Computed values

| compound | space group | case | method | remark | result |
|---|---|---|---|---|---|
| m-HfO2 | - | C_O, O site, CN = 4 (Hf), d_avg = 2.20 Å, M = 1 μB (q = +1), 0 μB (q = 0), metastable at q = +1 | DFT-HSE06 | one charge is never the lowest (negative U) | mass-weighted displacement ΔQ between charge states +1 and 0 2.94 amu^½ Å; largest atomic displacement between the +1 and 0 charge states 0.18 Å |
| quartz (SiO2) | P3221 | nearest-neighbor V_O–B_Si pair, spin state with total moment 1 μB for defect charge 0 and 0 μB for defect charge -1 | DFT-HSE06 | the pair isn't bound at some charges | mass-weighted displacement ΔQ between charge states 0 and -1 7.27 amu^½ Å; largest atomic displacement between the 0 and -1 charge states 0.91 Å |
| Si | - | nearest-neighbor O_i–H_i pair, spin state with total moment 0 μB for defect charge +1 and 1 μB for defect charge 0 | DD-r2SCAN | one charge is never the lowest (negative U) | mass-weighted displacement ΔQ between charge states +1 and 0 0.96 amu^½ Å; largest atomic displacement between the +1 and 0 charge states 0.10 Å |
| GaN | - | nearest-neighbor V_Ga–F_N pair, spin state with total moment 1 μB for defect charge 0 and 0 μB for defect charge -1 | DD-r2SCAN | - | mass-weighted displacement ΔQ between charge states 0 and -1 1.73 amu^½ Å; largest atomic displacement between the 0 and -1 charge states 0.11 Å |
| β-Si3N4 | P63/m | N_i, total magnetic moment 0 μB for q = -1 and 1 μB for q = -2, metastable configuration at q = -1 | DFT-r2SCAN | one charge is never the lowest (negative U) | mass-weighted displacement ΔQ between charge states -1 and -2 2.13 amu^½ Å; largest atomic displacement between the -1 and -2 charge states 0.31 Å |
| monoclinic ZrO2 | P21/c | Li on Zr's site, net spin 1 μB at charge 0 and 0 μB at charge -1 | DFT-HSE06 | - | mass-weighted displacement ΔQ between charge states 0 and -1 2.99 amu^½ Å; largest atomic displacement between the 0 and -1 charge states 0.30 Å |
| cubic Y2O3 | Ia-3 | V_O, spin state with total moment 0 μB for defect charge +2 and 1 μB for defect charge +1 | DFT-HSE06 | - | mass-weighted displacement ΔQ between charge states +2 and +1 2.56 amu^½ Å; largest atomic displacement between the +2 and +1 charge states 0.14 Å |
| InGaZnO4 | P2/m | nearest-neighbor V_O–Sn_In pair, cation-ordered cell, In site with 6 O neighbours (mean In–O 2.19 Å), O site with 1 Ga + 3 In neighbours (mean 2.15 Å), total moment 0 μB at q = +3 and 1 μB at q = +2, metastable configuration at q = +2 | DD-r2SCAN | one charge is never the lowest (negative U); the pair isn't bound at some charges | mass-weighted displacement ΔQ between charge states +3 and +2 7.25 amu^½ Å; largest atomic displacement between the +3 and +2 charge states 0.63 Å |
| sapphire (Al2O3) | - | Se_O, total magnetic moment 1 μB for q = +3 and 0 μB for q = +2, metastable configuration at q = +3 | DFT-r2SCAN | one charge is never the lowest (negative U) | mass-weighted displacement ΔQ between charge states +3 and +2 2.23 amu^½ Å; largest atomic displacement between the +3 and +2 charge states 0.18 Å |
| 4H-SiC | P63mc | Si-site vanadium, quasi-cubic Si site, spin moment 0 μB in charge state +1 and 1 μB in charge state 0 | DFT-HSE06 | - | mass-weighted displacement ΔQ between charge states +1 and 0 0.60 amu^½ Å; largest atomic displacement between the +1 and 0 charge states 0.06 Å |
| β-Ga2O3 | C2/m | C_i, spin state with total moment 0 μB for defect charge +2 and 1 μB for defect charge +1 | HISS | one charge is never the lowest (negative U) | mass-weighted displacement ΔQ between charge states +2 and +1 2.38 amu^½ Å; largest atomic displacement between the +2 and +1 charge states 0.15 Å |
| Ge | - | Ni_Ge, spin state with total moment 2 μB for defect charge 0 and 1 μB for defect charge -1 | HISS | the spin is unsure | mass-weighted displacement ΔQ between charge states 0 and -1 2.69 amu^½ Å; largest atomic displacement between the 0 and -1 charge states 0.12 Å |
| H_i close to the Si(001)–Si3N4 boundary | - | 4.3 Å from interface 2 in a-Si3N4, bonded to 1 N for q = +1 and to 1 Si for q = -1 | DFT-HSE06 | one site in one model; this method missed its lab check; includes rebonding | mass-weighted displacement ΔQ between charge states +1 and -1 7.3 amu^½ Å |
| interstitial H atom in the vicinity of the a-Al2O3/a-InGaZn4O7 interface | - | 1.5 Å from interface 2 in a-Al2O3, bonded to 1 O for q = +1 and to 2 In for q = -1 | DFT-HSE06 | one site in one model; one charge is only metastable; its depth differs with its charge; this method missed its lab check; includes rebonding | mass-weighted displacement ΔQ between charge states +1 and -1 13.7 amu^½ Å |